Computed values

VS2 (space group P-3m1), sheet, 2 layers; PBE+D3(BJ); ⟨d_NN⟩: 2.338 Å; thickness between the outermost atoms: 8.592 Å; avg. interlayer spacing: 5.624 Å
Ta2NbC3 (space group Immm), (010) surface, 6.7 Å film; PBEsol; ⟨d_NN⟩: 2.149 Å; height difference between the highest and lowest nuclei in the film: 4.634 Å; minimum interatomic distance: 2.073 Å
LaSb, (001) thin film, ~13 Å thick, outermost La replaced by Lu; PBE; ⟨d_NN⟩: 3.113 Å; thickness between the outermost atoms: 9.818 Å; nearest-neighbor distance between a substituted site and the rest of the film: 2.979 Å
ferroelectric LiTaO3, (11-20) surface, film thickness 7.7 Å; PBEsol; ⟨d_NN⟩: 1.903 Å; height difference between the highest and lowest nuclei in the film: 7.623 Å; minimum interatomic distance: 1.793 Å
MgTiO3, (0001) film, about 9 Å thick, with Sn for the outermost Mg; PBEsol; ⟨d_NN⟩: 1.916 Å; thickness between the outermost atoms: 9.069 Å; nearest-neighbor distance between a substituted site and the rest of the film: 2.123 Å
SnSi2N4 (space group P2_1/m, No. 11), (010) surface, film thickness 6.1 Å; r2SCAN; ⟨d_NN⟩: 1.716 Å; height difference between the highest and lowest nuclei in the film: 5.096 Å; minimum interatomic distance: 1.606 Å
HfZrC2 (space group R-3m, No. 166), (10-10) surface, film thickness 5.7 Å; PBEsol; ⟨d_NN⟩: 2.133 Å; height difference between the highest and lowest nuclei in the film: 4.377 Å; minimum interatomic distance: 2.118 Å
Nb3CN2 (space group P-6m2, No. 187), (11-20) surface, film thickness 6.0 Å; PBE; ⟨d_NN⟩: 2.111 Å; height difference between the highest and lowest nuclei in the film: 4.302 Å; minimum interatomic distance: 2.033 Å
TaNbN2 (space group P-6m2, No. 187), (11-20) surface, film thickness 5.8 Å; LDA; ⟨d_NN⟩: 2.089 Å; height difference between the highest and lowest nuclei in the film: 4.190 Å; minimum interatomic distance: 2.025 Å
LiBiO3 (space group R-3c), (11-20) surface, 5.5 Å film; PBE; ⟨d_NN⟩: 1.999 Å; height difference between the highest and lowest nuclei in the film: 4.738 Å; minimum interatomic distance: 1.933 Å
Ga2AlPAs2 (space group P3m1, No. 156), (11-20) surface, film thickness 5.9 Å; PBEsol; ⟨d_NN⟩: 2.394 Å; height difference between the highest and lowest nuclei in the film: 4.512 Å; minimum interatomic distance: 2.329 Å
SrCaSTe (space group R3m, No. 160), (11-20) surface, film thickness 8.8 Å; PBE; ⟨d_NN⟩: 2.860 Å; height difference between the highest and lowest nuclei in the film: 7.249 Å; minimum interatomic distance: 2.737 Å
TiTaC2 (space group R-3m, No. 166), (11-20) surface, film thickness 6.2 Å; PBEsol; ⟨d_NN⟩: 2.077 Å; height difference between the highest and lowest nuclei in the film: 4.614 Å; minimum interatomic distance: 2.042 Å
Ni, (11-20) film, about 8 Å thick, with Fe for the outermost Ni; PBE; ⟨d_NN⟩: 2.404 Å; thickness between the outermost atoms: 6.084 Å; nearest-neighbor distance between a substituted site and the rest of the film: 2.398 Å
AgCuS (space group Cmcm, No. 63), (010) surface, film thickness 10.1 Å; r2SCAN; ⟨d_NN⟩: 2.268 Å; height difference between the highest and lowest nuclei in the film: 9.392 Å; minimum interatomic distance: 2.115 Å
PtCuAl4 (space group P4/mmm, No. 123), (101) surface, film thickness 6.7 Å; PBEsol; ⟨d_NN⟩: 2.455 Å; height difference between the highest and lowest nuclei in the film: 4.836 Å; minimum interatomic distance: 2.438 Å
TiNbRu2, (110) thin film, ~9 Å thick, outermost Ru replaced by Pt; PBEsol; ⟨d_NN⟩: 2.606 Å; thickness between the outermost atoms: 6.882 Å; nearest-neighbor distance between a substituted site and the rest of the film: 2.559 Å
TaSiAs (space group P4/nmm, No. 129), (100) surface, film thickness 3.5 Å; PBE; ⟨d_NN⟩: 2.485 Å; height difference between the highest and lowest nuclei in the film: 3.215 Å; minimum interatomic distance: 2.353 Å
TiGe2O6 (space group C2, No. 5), (001) surface, film thickness 17.6 Å; PBE; ⟨d_NN⟩: 1.766 Å; height difference between the highest and lowest nuclei in the film: 14.87 Å
HfSbCl (space group P3m1, No. 156), ultrathin sheet, thickness of 3 layers; PBE+D3(BJ); ⟨d_NN⟩: 2.735 Å; thickness between the outermost atoms: 19.30 Å; avg. interlayer spacing: 7.568 Å
orthorhombic Ca3NAs, (001) surface, film thickness 6.7 Å; PBEsol; ⟨d_NN⟩: 2.409 Å; height difference between the highest and lowest nuclei in the film: 5.583 Å; minimum interatomic distance: 2.191 Å
Nb2CN (space group Imm2, No. 44), (100) surface, film thickness 4.5 Å; PBEsol; ⟨d_NN⟩: 2.027 Å; height difference between the highest and lowest nuclei in the film: 2.954 Å; minimum interatomic distance: 1.963 Å
Zr3N2 (space group R-3c, No. 167), (0001) surface, film thickness 10.5 Å; PBE; ⟨d_NN⟩: 2.183 Å; height difference between the highest and lowest nuclei in the film: 9.552 Å; minimum interatomic distance: 2.056 Å
WZ AlAs, (10-10) surface, film thickness 10.5 Å; r2SCAN; ⟨d_NN⟩: 2.414 Å; height difference between the highest and lowest nuclei in the film: 8.558 Å; minimum interatomic distance: 2.346 Å